crystal; space group; system; method; remark; result; measured
Au2KFrTe2; P-3m1; -; r2SCAN meta-GGA; -; ΔE_f -0.76 eV atom⁻¹; -
LaFI2; -; 2D sheet, parallel-stacked bilayer, I on top of La; TASK; -; CBM depth below vacuum 3.16 eV; -
CoTa2; I4/mcm; -; HSE06 hybrid DFT; -; electronic density of states near the Fermi level (within about 0.4 eV) 0.656 states/eV per atom; -
Pd2S; P6_3/mmc; -; DFT (PBEsol); -; "elastic stiffness coefficient c33 233.4 GPa; elastic stiffness coefficient c44 66.82 GPa; Poisson's ratio (Voigt–Reuss–Hill average) 0.397; polycrystalline longitudinal elastic wave velocity v_l 4.813 km/s; polycrystalline shear wave velocity 1.990 km/s; Debye temperature derived from elastic moduli 269.3 K"; -
Co6AlGa; P4/mmm; 1 + 1 superlattice; DFT-LDA; -; "electronic density of states near the Fermi level (within about 0.4 eV) 1.443 states/eV per atom; spin polarization P close to the Fermi level -47.58 %; largest atomic spin magnetic moment 1.458 Bohr magnetons"; -
4H-SnS2; P63mc; -; HSE06+D3; -; m_e* 0.41 m_e; -
Zr2B; R-3m; -; r2SCAN meta-GGA; -; electronic density of states near the Fermi level (within about 0.4 eV) 0.604 states/eV per atom; -
magnesium germanium phosphide; R3m; -; AM05; -; calculated E_g 0.00 eV; MgGeP2 (sphalerite, F-43m): band gap 2.0 eV
Ni3Cr; P4/mmm; -; LAK; -; electronic density of states near the Fermi level (within about 0.4 eV) 1.380 states/eV per atom; -
Fe4Ni2AlGa; P-4m2; 1 + 1 superlattice; PET-OMat-S (machine-learned potential); -; bulk modulus K 167 GPa; -
Ir4CoPtNi2; P-4m2; 2 + 2 superlattice; r²SCAN+rVV10; -; ΔE_f 0.06 eV atom⁻¹; -
MoTaC2; P-6m2; 3/3 SL; MS-PBEl; -; electronic density of states near the Fermi level (within about 0.4 eV) 0.487 states/eV per atom; -
VCrPt2; P4/mmm; 2 + 2 superlattice; MACE-MPA-0 (machine-learned potential); -; volume per atom 14.3 Å³/atom; -
Ca3Sr3SeTeS4; P1; 1/1 SL; HSE06 hybrid DFT; -; calculated E_g 2.93 eV; -
BiSbTe2Se2; Cm; 1/1 SL; PET-MAD-S 1.6 (machine-learned potential); -; maximum zone-centre vibrational frequency of the computational cell 205.9 cm-1; -
VZrTe4; P-3m1; 1/1 SL; PBEsol+DMFT; -; "largest local d moment surviving at long times in the paramagnet 1.600 Bohr magnetons; highest instantaneous on-site magnetic moment of the d electrons 2.345 Bohr magnetons; mass enhancement factor 2.561"; -
GaNbZr; P4/nmm; -; SCAN; -; electronic density of states near the Fermi level (within about 0.4 eV) 0.783 states/eV per atom; -
InCdSr4Si2; Pmm2; 2/2 SL; PET-OMAD-S (machine-learned potential); -; volume per atom 30.6 Å³/atom; -
Sc3SiS2; Immm; -; DFT-LDA; -; calculated E_g 0.00 eV; -
Ta6RhSb; P-4m2; 2 + 2 superlattice; DFT (PBEsol); -; electronic density of states near the Fermi level (within about 0.4 eV) 0.755 states/eV per atom; -
PtPdFeMg; Pmmm; 2/2 SL; DFT (PBEsol); -; volume per atom 14.4 Å³/atom; -
Ga2AlIr2YLa; Cm; 2/2 SL; r2SCAN meta-GGA; -; ΔE_f -0.84 eV atom⁻¹; -
BiSbNb2O8; Cm; 1/1 SL; r²SCAN+rVV10; -; volume per atom 13.6 Å³/atom; -
Ba2Ca2SeSTe2; Pm; 1 + 1 superlattice; PET-OMAD-S (machine-learned potential); -; ΔE_f -1.86 eV atom⁻¹; -
CrCoGe; P63/mmc; -; DFT (PBEsol); -; calculated E_g 0.00 eV; -
RhRuHf2; P4/mmm; 4/4 SL; MS-PBEl; doubtful: it includes the strain energy of another functional's geometry; ΔE_f -0.87 eV atom⁻¹; -
TiZrSc4O2; P-3m1; 2/2 SL; SevenNet-l3i5 (machine-learned potential); doubtful: it relaxed to a cell whose proportions differ from the given one's by over 8%; volume per atom 16.4 Å³/atom; -
titanium diselenide; R-3m; -; DFT-LDA; -; electronic density of states near the Fermi level (within about 0.4 eV) 0.384 states/eV per atom; -
Pb3Se2I2; C2/m; -; r2SCAN meta-GGA; -; hole effective mass (harmonic mean over directions) 0.458 m_e; -
TiCu4GeSe3S3; Cm; 2/2 SL; r2SCAN meta-GGA; -; calculated E_g 0.20 eV; -
hcp niobium; -; -; MS-B86bl; -; electronic density of states near the Fermi level (within about 0.4 eV) 1.331 states/eV per atom; -
Pt2Mo-type VNi2; Immm; -; mBEEF; -; electronic density of states near the Fermi level (within about 0.4 eV) 0.810 states/eV per atom; -